First-principles data

[r2SCAN meta-GGA] orthorhombic YMgGe [Pnma, no. 62]: site-projected magnetic moment of Y = 0.21 μ_B, site-projected magnetic moment of Mg = 0.03 μ_B, site-projected magnetic moment of Ge = -0.04 μ_B
[r2SCAN+U] trigonal CsRbNpF6 [P-31c, no. 163]: site-projected magnetic moment of Np = 2.58 μ_B
[r2SCAN+rVV10] orthorhombic KBeMnTe3 [Cmcm, no. 63]: site-projected magnetic moment of Mn = 4.13 μ_B
[r2SCAN meta-GGA] tetragonal TiVPd14 [P4/mmm, no. 123]: site-projected magnetic moment of V = 1.47 μ_B